DFT results

Crystal & Symmetry & System & Theory & Remark & Te 3d XPS chemical shift vs. Te on the Si site (q = +2) [eV] & Initial-state contribution to the Te 3d core-level shift relative to substitutional Te on the Si site in charge state +2 [eV] & Final-state relaxation contribution to the Te 3d BE shift (reference: Te on the Si sublattice at charge +2) [eV] \\
\hline
diamond cubic Si & Fd-3m & In on Si's site next to Te on Si's site, charge +1, atom: Te with 3 Si at 2.59 Å and 1 In at 2.85 Å, part of the defect & r2SCAN ΔSCF & such values missed their lab check, which had only other elements; one k-point can split like atoms by about 0.3 eV & -0.68 & -0.75 & 0.07 \\